First-principles data

Q: What does PBEsol+D4+SOC give for Ca2SeF2 in I4/mmm?
A: The computed lowest direct band-gap energy E_dir is 2.882 eV.

Task: estimate the PET-OMat-S (machine-learned potential) result for AlBN2 in Pmn21.
Answer: volume 8.1 Å³/atom

Task: estimate the PBEsol+U result for Pb2HfTiO6 in Cm.
Answer: CBM effective mass 0.37 m0

Task: estimate the PET-OMAD-S (machine-learned potential) result for copper indium telluride in I-42d ((110)-plane biaxial strain: -1%).
Answer: strain energy 1.547 meV per atom and mean in-plane stress σ_∥ (positive = tensile) -0.833 GPa